Calculated properties

Nb4CsO6 (P4/mmm) was studied in r2SCAN, where its bulk modulus equals 197 GPa.

KLiS (P63/mmc) was studied in r2SCAN, where its net magnetic moment equals 0.00 μB per atom.

Within r2SCAN, MoTiB2 (Amm2) is found to have a share of the positive part of the expansion at 300 K that modes with a negative Grüneisen parameter cancel, by r2SCAN of 0.00 %, a mean linear thermal expansion at 300 K in the full quasi-harmonic approximation by r2SCAN of 5.2 10⁻⁶/K and a thermal stress on silicon for each kelvin (from the expansion by r2SCAN) of 1.65 MPa/K.

Within r2SCAN, Sc6Zr2O (C2/m) is found to have a largest atomic moment of 0.16 μB, a magnetisation of 0.00 T, a size of the spin polarisation at Fermi level of 0.00 % and a lead of parallel spins over the best other order of -6 meV per magnetic atom.